Computed values

1. PH4Br (space group P4/nmm, tetragonal): r2SCAN+rVV10 density 2.50 g/cm³, energy above the lowest-energy combination of other phases -123 meV atom⁻¹, E_coh per atom 2.62 eV atom⁻¹ [observed: density 2.38 g/cm³]
2. As2S3 (space group Pna21): r2SCAN+rVV10 density 3.27 g/cm³, energy above the lowest-energy combination of other phases 11 meV atom⁻¹, E_coh per atom 3.23 eV atom⁻¹ [observed: As2S3 (phase not stated): density 3.5 g/cm³, cohesive energy 3.32 eV per atom (heats of formation)]